Calculations on the oxygen vacancy with an added hydrogen atom near the interface of SiO2 deposited on the polar faces of GaN (Ga-face (0001) GaN/a-SiO2 interface 1, 1.2 Å into the SiO2) with HSE (remark: one site in one model; this method missed its lab check) yield an isotropic hyperfine coupling constant A_iso of the 69Ga nucleus with the most spin density, charge state 0 of 3652.5 MHz.